DFT results

When AlBa$_{2}$O$_{6}$Ta (P4/mmm, no. 123) (in the unit cell of Sr$_{2}$AlTaO$_{6}$) is calculated with DFT (PBEsol) (remark: doubtful), the orientationally averaged effective hole mass (harmonic average) is 1.335 m_e.
When LuO$_{3}$Y (P3m1, no. 156) (biaxially strained by +3% in the (0001) plane) is calculated with DFT (PBEsol), the orientationally averaged effective hole mass (harmonic average) is 0.880 m_e.
When HfO$_{6}$Pb$_{2}$Zr (P4/mmm, no. 123) (in the unit cell of Pb$_{2}$HfTiO$_{6}$) is calculated with DFT (PBE), the orientationally averaged effective hole mass (harmonic average) is 0.406 m_e.
When AlF$_{6}$K$_{2}$Na (Fm$\bar{3}$m, no. 225) ((111) plane strained biaxially by +2%, remaining dimensions unchanged) is calculated with DFT (PBE) (remark: doubtful), the orientationally averaged effective hole mass (harmonic average) is 4.344 m_e.
When Lu$_{2}$NbO$_{8}$Ta (P2, no. 3) is calculated with r2SCAN meta-GGA, the orientationally averaged effective hole mass (harmonic average) is 2.135 m_e.
We ran DFT (PBEsol) on MgSe$_{3}$Te$_{2}$Zn$_{4}$ (R3m, no. 160) and found that its orientationally averaged effective hole mass (harmonic average) is 0.308 m_e.
When BGaP$_{2}$ (R3m, no. 160) is calculated with DFT (PBEsol), the orientationally averaged effective hole mass (harmonic average) is 0.257 m_e.
When GaO$_{3}$Y (C2/m, no. 12) is calculated with DFT-LDA (remark: doubtful), the orientationally averaged effective hole mass (harmonic average) is 1.860 m_e.
When NiO$_{2}$Zn (P1, no. 1) is calculated with DFT (PBE) (remark: doubtful: the gap is so narrow that the bands may be inverted), the orientationally averaged effective hole mass (harmonic average) is 0.485 m_e.
We ran r2SCAN+rVV10 on GeO$_{3}$Sn (C2/m, no. 12) (biaxially strained by -1.5% in the (001) plane) and found that its orientationally averaged effective hole mass (harmonic average) is 0.362 m_e, its strain energy per atom is 3.104 meV atom⁻¹ and its mean biaxial stress (tension positive) is -2.207 GPa.
When GeN$_{2}$OSi (Cm, no. 8) is calculated with DFT (PBE) (remark: doubtful), the orientationally averaged effective hole mass (harmonic average) is 2.801 m_e.
We ran r2SCAN meta-GGA on 51R-CSi (R3m, no. 160) (biaxially strained by +1.5% in the (0001) plane) and found that its orientationally averaged effective hole mass (harmonic average) is 0.505 m_e, its strain energy per atom is 8.654 meV atom⁻¹ and its mean biaxial stress (tension positive) is 8.794 GPa. Experimentally, unstrained CSi (4H, P63mc) has a hole mass of 1 m_e (density-of-states).
We ran DFT (PBE) on Hf$_{2}$O$_{6}$PbSr (Fm$\bar{3}$m, no. 225) (remark: doubtful) and found that its orientationally averaged effective hole mass (harmonic average) is 1.428 m_e.
We ran DFT (PBEsol) on HfSi2O6 (C222) (at 4 GPa) (remark: doubtful) and found that its orientationally averaged effective hole mass (harmonic average) is 1.880 m_e.
We ran r2SCAN meta-GGA on GaInN$_{4}$Sc$_{2}$ (Pm, no. 6) (remark: doubtful) and found that its orientationally averaged effective hole mass (harmonic average) is 1.788 m_e.
We ran DFT (PBE) on half-Heusler AsCoZr and found that its orientationally averaged effective hole mass (harmonic average) is 1.233 m_e, its G$_{VRH}$ is 81.72 GPa, its E$_{Hill}$ is 208.0 GPa, its elastic constant C$_{11}$ is 271.4 GPa and its elastic constant C$_{12}$ is 92.94 GPa.
We ran r2SCAN meta-GGA on Mg$_{3}$S$_{3}$SeZn (Pm, no. 6) and found that its orientationally averaged effective hole mass (harmonic average) is 0.564 m_e.
When HfO$_{6}$PbSr$_{2}$ (Fm$\bar{3}$m, no. 225) (at 1.5 GPa) is calculated with r2SCAN meta-GGA (remark: doubtful), the orientationally averaged effective hole mass (harmonic average) is 1.250 m_e.
We ran optB88-vdW on O$_{6}$Pb$_{2}$SnZr (Pmm2, no. 25) (biaxially strained by +1% in the (001) plane) (remark: doubtful) and found that its orientationally averaged effective hole mass (harmonic average) is 0.728 m_e.
We ran r2SCAN meta-GGA on YScInN3 (Imm2) (on the lattice of YScGaN3) and found that its orientationally averaged effective hole mass (harmonic average) is 0.561 m_e.
When CaP$_{2}$Zn$_{2}$ (P$\bar{3}$m1, no. 164) is calculated with GLLB-SC, the orientationally averaged effective hole mass (harmonic average) is 0.256 m_e.
We ran rev-vdW-DF2 on ottemannite S$_{3}$Sn$_{2}$ and found that its orientationally averaged effective hole mass (harmonic average) is 0.719 m_e.
We ran rSCAN on Sn2TiS3Se3 (P3m1) and found that its orientationally averaged effective hole mass (harmonic average) is 0.250 m_e.
We ran DFT (PBEsol) on wurtzite-stannite Cu$_{2}$MgSe$_{4}$Si and found that its orientationally averaged effective hole mass (harmonic average) is 0.370 m_e.